Simulation summary

Compound & Symmetry & Functional & Result \\
\hline
NaTe & P6$_{3}$/mmc, #194 & DFT-PBE & V/N 32.8 Å3/atom \\
Li$_{6}$MgHfO$_{6}$ & R3, #146 & an optimally tuned hybrid (PBE-based) & tuned amount of Fock exchange in the short range 31.9 %; second central moment of the Wannier function used in the tuning procedure 0.97 Å² \\